Relaxed structures from a DFT study of atomic Cl adsorbed on Al/Ni-terminated NiAl(110) precovered with 7.5 Cl per nm²

They can include metastable forms and reference structures, such as a clean host or a free molecule. Learned potentials proposed many of the starting structures, and made any amorphous part.

A slab (Al32Cl8Ni32), relaxed in rev-vdW-DF2 with the first 32 atoms held:
72
Lattice="9.9787 0 0 -3.3262 9.408 0 0 0 22.5" pbc="T T F"
Ni 0 0 6
Al 2.495 0 6
Ni 4.989 0 6
Al 7.484 0 6
Al -0.832 2.352 6
Ni 1.663 2.352 6
Al 4.158 2.352 6
Ni 6.652 2.352 6
Ni -1.663 4.704 6
Al 0.832 4.704 6
Ni 3.326 4.704 6
Al 5.821 4.704 6
Al -2.495 7.056 6
Ni 0 7.056 6
Al 2.495 7.056 6
Ni 4.989 7.056 6
Al 0.832 1.176 8.037
Ni 3.326 1.176 8.037
Al 5.821 1.176 8.037
Ni 8.316 1.176 8.037
Ni 0 3.528 8.037
Al 2.495 3.528 8.037
Ni 4.989 3.528 8.037
Al 7.484 3.528 8.037
Al -0.832 5.88 8.037
Ni 1.663 5.88 8.037
Al 4.158 5.88 8.037
Ni 6.653 5.88 8.037
Ni -1.663 8.232 8.037
Al 0.832 8.232 8.037
Ni 3.326 8.232 8.037
Al 5.821 8.232 8.037
Al 2.493 0.003 10.006
Al 7.482 0.003 10.006
Al -0.833 2.355 10.006
Al 4.156 2.355 10.006
Al 0.83 4.707 10.006
Al 5.82 4.707 10.006
Al -2.496 7.059 10.006
Al 2.493 7.059 10.006
Ni 4.977 0.011 10.137
Ni 6.661 2.347 10.136
Ni 1.65 2.362 10.137
Ni 3.335 4.699 10.136
Ni 8.303 4.715 10.137
Ni 0.009 7.051 10.136
Ni 4.977 7.066 10.137
Ni -3.317 9.403 10.136
Ni 3.368 1.15 11.898
Ni 8.27 1.212 11.898
Ni 0.041 3.501 11.898
Ni 4.943 3.564 11.898
Ni 1.617 5.916 11.898
Ni 6.694 5.854 11.898
Ni 3.367 8.206 11.898
Ni -1.709 8.268 11.898
Al 0.829 1.18 12.209
Al 5.818 1.181 12.208
Al 2.492 3.533 12.208
Al 7.482 3.532 12.208
Al -0.834 5.885 12.208
Al 4.155 5.884 12.209
Al 0.829 8.236 12.209
Al 5.818 8.237 12.208
Cl 9.182 0.588 13.996
Cl 2.474 1.803 13.997
Cl 5.856 2.94 13.996
Cl -0.853 4.155 13.997
Cl 2.529 5.292 13.996
Cl 5.8 6.507 13.997
Cl -0.797 7.644 13.996
Cl 2.474 8.859 13.997

A slab (Al32Cl8Ni32), relaxed in rev-vdW-DF2 with the first 32 atoms held:
72
Lattice="9.9787 0 0 -3.3262 9.408 0 0 0 22.5" pbc="T T F"
Ni 0 0 6
Al 2.495 0 6
Ni 4.989 0 6
Al 7.484 0 6
Al -0.832 2.352 6
Ni 1.663 2.352 6
Al 4.158 2.352 6
Ni 6.652 2.352 6
Ni -1.663 4.704 6
Al 0.832 4.704 6
Ni 3.326 4.704 6
Al 5.821 4.704 6
Al -2.495 7.056 6
Ni 0 7.056 6
Al 2.495 7.056 6
Ni 4.989 7.056 6
Al 0.832 1.176 8.037
Ni 3.326 1.176 8.037
Al 5.821 1.176 8.037
Ni 8.316 1.176 8.037
Ni 0 3.528 8.037
Al 2.495 3.528 8.037
Ni 4.989 3.528 8.037
Al 7.484 3.528 8.037
Al -0.832 5.88 8.037
Ni 1.663 5.88 8.037
Al 4.158 5.88 8.037
Ni 6.653 5.88 8.037
Ni -1.663 8.232 8.037
Al 0.832 8.232 8.037
Ni 3.326 8.232 8.037
Al 5.821 8.232 8.037
Al -0.829 2.344 10.012
Al 4.175 2.363 10.001
Al 0.841 4.705 9.977
Al 5.836 4.691 10.032
Al 7.473 7.046 10.004
Al 2.493 7.054 10.021
Al -0.834 9.405 9.996
Al 4.172 9.396 10.041
Ni 4.987 0.017 10.143
Ni 6.651 2.316 10.141
Ni 1.679 2.375 10.101
Ni -1.654 4.704 10.094
Ni 0.011 7.064 10.111
Ni -3.319 9.397 10.119
Ni 3.348 4.716 10.172
Ni 4.965 7.018 10.165
Ni 3.374 1.141 11.853
Ni 0.002 3.535 11.876
Ni 4.935 3.561 11.928
Ni 1.609 5.886 11.893
Ni 6.607 5.925 11.93
Ni 3.362 8.162 11.924
Ni -1.715 8.253 11.884
Ni 8.318 1.239 11.95
Al -0.869 5.906 12.115
Al 0.824 1.195 12.151
Al 2.501 3.507 12.173
Al 7.5 3.517 12.15
Al 0.847 8.23 12.219
Al 5.822 8.233 12.182
Al 5.837 1.149 12.254
Al 4.153 5.878 12.403
Cl 1 4.646 13.808
Cl 2.39 1.734 13.929
Cl 7.635 5.16 13.91
Cl 9.116 0.299 14.024
Cl 5.626 2.688 13.985
Cl -0.692 7.865 13.96
Cl 2.51 8.794 13.983
Cl 4.181 5.834 14.586
